Computed values

According to PBE0-D3(BJ)/SMD//B3LYP-D4, Ge–Si bond cleavage in GeH2(SiH3)-SiH3 (a cluster model of SiGe) by HF2⁻ in aqueous solution (1 M etchant, +6 explicit H2O, direct reaction, no adduct formed) (remark: this method missed its lab check; ωB97M-V's barriers for Ge and SiGe are far above those from measured etch rates) has a ΔG‡(25 °C, largest rise from reactants or any earlier minimum) of 166.0 kJ/mol and a base-10 logarithm of the per-bond Eyring rate in s⁻¹ at 25 °C and an etchant concentration of 1 mol L⁻¹ of -16.3.
At the ωB97M-V/SMD//B3LYP-D4 level, Si-Si scission by F⁻(aq) (Si model cluster: SiH(SiH3)2-SiH3) (1 additional explicit water molecule(s), etchant 1 mol/L, associative pathway) (remark: this method missed its lab check; with so few waters the barrier may be far off) shows a ΔG‡(25 °C, largest rise from reactants or any earlier minimum) of 71.3 kJ/mol, a base-10 logarithm of the per-bond Eyring rate in s⁻¹ at 25 °C and an etchant concentration of 1 mol L⁻¹ of 0.3 and a common logarithm of the per-bond second-order rate constant k_2 in L mol⁻¹ s⁻¹ (Eyring theory, 25 °C, infinite dilution) of 0.3.
At the LC-ωPBE-D3(BJ)/SMD//B3LYP-D4 level, Ti–O bond cleavage in Ti(OH)3-OTi(OH)3 (TiO2 cluster model) by two HF molecules in aqueous solution (3 extra explicit H2O, [etchant] = 1 M (pre-associated), not the lowest path found, metal first coordinates the incoming group) (remark: this method missed its lab check; the metal has fewer neighbors than in many solids, so may react far more easily than its film; the metal may hold too few waters; ωB97M-V's barriers on metals are below measured ones; forms with a further bridge, which can be much lower, were left out) shows a ΔG‡(25 °C, largest rise from reactants or any earlier minimum) of 41.5 kJ/mol.
At the r2SCAN-D4/SMD//B3LYP-D4 level, hydrolysis of the Si–N bond in the silicon nitride cluster model Si(OH)3-NHSiH3 by water in aqueous solution (2 additional explicit water molecules, pure water, associative pathway, not the lowest one found) (remark: this method missed its lab check; ωB97M-V's Si-N barriers are far below those from measured etch rates) shows a ΔG‡(25 °C, largest rise from reactants or any earlier minimum) of 88.4 kJ/mol.
According to ωB97M-V/SMD//B3LYP-D4, Si–N bond cleavage in Si(CH3)(NH2)2-NHSiH3 (SiCN cluster model) by HF with HCl in aqueous solution (3 additional explicit water molecules, 1 M preassociated etchant, alternative associative pathway, not the lowest path found) (remark: this method missed its lab check; ωB97M-V's Si-N barriers are far below those from measured etch rates) has a ΔG‡(25 °C, largest rise from reactants or any earlier minimum) of 42.5 kJ/mol.
At the PBE0-D3(BJ)/SMD//B3LYP-D4 level, the aqueous oxidation of the Ge-H bond of Ge(GeH3)3-H (a cluster model of germanium) by peracetic acid with HF (extra explicit H2O: 3, etchant: 1 M and preassociated, oxidation: single-step) (remark: this method missed its lab check; B3LYP-D4 and ωB97M-V disagree, so the saddle may be misplaced; ωB97M-V's barriers for Ge and SiGe are far above those from measured etch rates) shows a ΔG‡(25 °C, largest rise from reactants or any earlier minimum) of 86.9 kJ/mol and a log10 of the Eyring rate constant per bond (s⁻¹) at 25 °C and 1 M preassociated etchant of -2.4.
At the ωB97M-V/SMD//B3LYP-D4 level, Si-H bond oxidation of Si(OH)3-H by H2O2/HF in water (3 additional explicit waters, 1 M preassociated etchant, alternative (not the lowest) path, multistep oxidation) (remark: this method missed its lab check; a structure keeps a stray imaginary mode; probably too high, as this functional overestimates saddles with a long O-O bond) shows a ΔG‡(25 °C, largest rise from reactants or any earlier minimum) of 120.9 kJ/mol.
According to LC-ωPBE-D3(BJ)/SMD//B3LYP-D4, Ga-As bond oxidation in an aqueous medium with Cl2 as the oxidizing agent (GaAs represented by a Ga(OH)2(H2O)-AsH2 cluster) (3 extra explicit H2O, [etchant] = 1 M, multistep oxidation pathway) (remark: this method missed its lab check; rough, as its top isn't a saddle; the metal has fewer neighbors than in many solids, so may react far more easily than its film; the metal may hold too few waters; ωB97M-V's barriers on metals are below measured ones) has a ΔG‡(25 °C, largest rise from reactants or any earlier minimum) of 9.4 kJ/mol and a base-10 logarithm of the per-bond Eyring rate in s⁻¹ at 25 °C and an etchant concentration of 1 mol L⁻¹ of 11.1.
According to ωB97M-V/C-PCM//B3LYP-D4, the aqueous cleavage of the Si-N bond of Si(NH2)2-NH in the ring Si(NH2)2NH(SiH2NH)3 (a cluster model of silicon nitride) by water (3 further explicit waters, in pure water, associative path) (remark: this method missed its lab check; ωB97M-V's Si-N barriers are far below those from measured etch rates) has a ΔG‡(25 °C, largest rise from reactants or any earlier minimum) of 87.9 kJ/mol and a lg(k/s⁻¹) per bond from Eyring theory in pure H2O at 25 °C of -2.6.
According to ωB97M-V/C-PCM//B3LYP-D4, Ge–H oxidation in GeH(SiH3)2–H (SiGe model cluster) by ClO⁻(aq) (3 additional explicit water molecules, 1 M etchant, single-step oxidation) (remark: this method missed its lab check; B3LYP-D4 and ωB97M-V disagree, so the saddle may be misplaced; only the oxidant's O transfer was searched, and its Cl transfer may be much faster; ωB97M-V's barriers for Ge and SiGe are far above those from measured etch rates) has a ΔG‡(25 °C, largest rise from reactants or any earlier minimum) of 131.7 kJ/mol and a base-10 logarithm of the per-bond Eyring rate in s⁻¹ at 25 °C and an etchant concentration of 1 mol L⁻¹ of -10.3.
According to PBE0-D3(BJ)/SMD//B3LYP-D4, HF-induced splitting of Ga(OH)2(H2O)-PH2 (GaP model cluster) at its Ga–P bond under aqueous conditions (explicit solvation by 3 extra H2O, etchant conc. 1 M, alternate mechanism to the lowest found, via initial addition of the new ligand to the metal) (remark: this method missed its lab check; the metal has fewer neighbors than in many solids, so may react far more easily than its film; the metal may hold too few waters; ωB97M-V's barriers on metals are below measured ones) has a ΔG‡(25 °C, largest rise from reactants or any earlier minimum) of 63.9 kJ/mol.
According to ωB97M-V/C-PCM//B3LYP-D4, the aqueous cleavage of the Sn-O bond of Sn(CH3)(OH)2-OSn(OH)2CH3 (a cluster model of a tin-oxo resist) by water (helped by NH3) (3 additional explicit water molecules, 1 M etchant, hydrolysis) (remark: this method missed its lab check; the metal has fewer neighbors than in many solids, so may react far more easily than its film; the metal may hold too few waters; ωB97M-V's barriers on metals are below measured ones; forms with a further bridge, which can be much lower, were left out) has a ΔG‡(25 °C, largest rise from reactants or any earlier minimum) of 31.6 kJ/mol and a base-10 logarithm of the per-bond Eyring rate in s⁻¹ at 25 °C and an etchant concentration of 1 mol L⁻¹ of 7.2.
At the ωB97M-V/SMD//B3LYP-D4 level, Ge–H oxidation in GeH(SiH3)2–H (SiGe model cluster) by HO2⁻(aq) (3 additional explicit water molecules, 1 M etchant, single-step oxidation) (remark: this method missed its lab check; probably too high, as this functional overestimates saddles with a long O-O bond; ωB97M-V's barriers for Ge and SiGe are far above those from measured etch rates) shows a ΔG‡(25 °C, largest rise from reactants or any earlier minimum) of 131.4 kJ/mol, a base-10 logarithm of the per-bond Eyring rate in s⁻¹ at 25 °C and an etchant concentration of 1 mol L⁻¹ of -10.2 and a common logarithm of the per-bond second-order rate constant k_2 in L mol⁻¹ s⁻¹ (Eyring theory, 25 °C, infinite dilution) of -10.2.
According to ωB97M-V/SMD//B3LYP-D4, the aqueous cleavage of the Sn-O bond of Sn(CH3)(OH)2-OSn(OH)2CH3 (a cluster model of a tin-oxo resist) by Cl⁻ (3 further explicit waters, etchant at 1 mol/L, a path on which the metal first binds the new group) (remark: this method missed its lab check; the metal has fewer neighbors than in many solids, so may react far more easily than its film; the metal may hold too few waters; ωB97M-V's barriers on metals are below measured ones; forms with a further bridge, which can be much lower, were left out) has a ΔG‡(25 °C, largest rise from reactants or any earlier minimum) of 25.9 kJ/mol and a base-10 logarithm of the per-bond Eyring rate in s⁻¹ at 25 °C and an etchant concentration of 1 mol L⁻¹ of 8.3.
At the ωB97M-V/SMD//B3LYP-D4 level, the cleavage of the Si–Br bond in the Si(SiH3)3–Br cluster model of halogen-etched silicon by OH⁻ in aqueous solution (no additional explicit H2O molecules, 1 mol/L etchant, direct route without an adduct) (remark: this method missed its lab check; rough, as its top isn't a saddle; with so few waters the barrier may be far off) shows a ΔG‡(25 °C, largest rise from reactants or any earlier minimum) of 19.0 kJ/mol, a base-10 logarithm of the per-bond Eyring rate in s⁻¹ at 25 °C and an etchant concentration of 1 mol L⁻¹ of 9.5 and a common logarithm of the per-bond second-order rate constant k_2 in L mol⁻¹ s⁻¹ (Eyring theory, 25 °C, infinite dilution) of 9.5.
At the ωB97M-V/SMD//B3LYP-D4 level, Si-C bond cleavage in aqueous solution at the corner SiH-CH2 site of the otherwise H-capped Si4(CH2)6 cage (model cluster for SiC) by OH⁻ (1 M etchant, +3 explicit H2O, direct reaction, no adduct formed) (remark: this method missed its lab check) shows a ΔG‡(25 °C, largest rise from reactants or any earlier minimum) of 131.2 kJ/mol, a base-10 logarithm of the per-bond Eyring rate in s⁻¹ at 25 °C and an etchant concentration of 1 mol L⁻¹ of -10.2 and a common logarithm of the per-bond second-order rate constant k_2 in L mol⁻¹ s⁻¹ (Eyring theory, 25 °C, infinite dilution) of -10.2.